Calculated properties

Al1 N1, defect pair of a Mg-for-Al substitution and an Al vacancy, charge 0, spin 1, about Cs symmetry, nucleus: Al with 4 N at 1.85 to 1.90 Å, 4.65 Å from the atom with the most spin, mean of 2 alike by r2SCAN on HSE06 geometries (remark: the ground state is unsure; may be spin-contaminated) => ²⁷Al CQ 3.29 MHz, Voronoi spin population of the atom -0.001 electrons